* Ga2Al4N5As (Cm): PET-MAD-S 1.6 (machine-learned potential) wavenumber of the lowest-lying optical phonon at the Brillouin zone centre (negative if imaginary) 108.6 cm^-1